Simulation summary

PET-OMAD-S (machine-learned potential) gives the aluminum phosphate (1 0 0) surface in I-4 (film thickness 7.6 Å) a surface energy of 1.08 J/m².

MACE-MPA-0 (machine-learned potential) predicts that the point defect As_S (next to 1 Mo and 2 Nb) in NbWMo2S8 in Pmm2 (site fraction 1/16) (remark: doubtful: it includes the strain energy of another functional's geometry) has a substitution energy of 1.50 eV.

MACE-MPA-0 (machine-learned potential) gives ZrOTe in P213 a bulk modulus of 130 GPa.

SevenNet-0 (machine-learned potential) gives P substituting for Si (site 3 of 9) in GeSi9 in Cm (1 in 27) a substitution energy of -0.04 eV.

PET-OMAD-S (machine-learned potential) predicts that the RhPtAl2 (1 1 0) surface in P4/mmm (film thickness 11.0 Å) has a surface energy of 1.29 J/m².

PBE predicts that a neutral Zn vacancy (3-fold site) in a sheet of Zn2PI (36-atom cell) has a height between the outermost atoms of 3.874 Å, a mean outward shift of the defect site's first shell of neighbours of -0.018 Å and a largest shift of a host atom of 0.079 Å.

PBE predicts that In in P63/mmc has a density of states within about 0.2 eV of the Fermi level of 0.487 states/eV per atom.

LDA gives the (010) surface of HfSiO4 in Cmmm (6.5 Å film) an electron affinity of 5.84 eV.